First-principles data

compound; space group; system; functional; VBM depth below vacuum [eV]
BaHgS2; Pa-3; (100) surface; r2SCAN+rVV10; 5.68